{"compound": "LaAuZn2Ge", "space_group": "Imm2", "method": "optB88-vdW", "density of states within about 0.2 eV of the Fermi energy [states/eV per atom]": 0.351}
{"compound": "BaCu₂AlS₄", "space_group": "I-42m, no. 121", "method": "PET-OMAD-S (machine-learned potential)", "bulk modulus K [GPa]": 66}
{"compound": "CaZr₂Ir₂", "space_group": "I4/mmm, no. 139", "method": "r²SCAN", "unit-cell edge length a [Å]": 4.510, "unit-cell parameter c [Å]": 11.02, "D_calc [g cm⁻³]": 8.992, "mean nearest-neighbor separation [Å]": 2.789, "smallest first-neighbour distance of calcium [Å]": 3.436, "longest center-to-vertex distance in the Ca coordination polyhedron [Å]": 3.561}
{"compound": "GeSi₅C₂", "space_group": "Amm2, no. 38", "system": "on the lattice of SnSi5C2", "method": "GFN1-xTB (tight binding)", "remark": "doubtful: it relaxed to a cell whose proportions differ from the given one's by over 8%", "density of states within about 0.2 eV of the Fermi energy [states/eV per atom]": 0.353}
{"compound": "ScSbO4", "space_group": "Cmmm", "method": "LDA", "bulk modulus K [GPa]": 201}
{"compound": "Lu₄N₂TeSSe", "space_group": "Cm, no. 8", "method": "r2SCAN+D3(BJ)", "volume [Å³ per atom]": 21.4}
{"compound": "Zn₂Y₆Ga₃Si", "space_group": "I4mm, no. 107", "method": "SevenNet-l3i5 (machine-learned potential)", "formation enthalpy [eV per atom]": -0.55}
{"compound": "orthorhombic WSnO₄", "system": "+0.5% biaxial strain in the (001) plane", "method": "GGA-PBEsol", "strain-induced change in total energy [meV atom⁻¹]": 0.318, "⟨σ∥⟩ (tension positive) [GPa]": 0.716}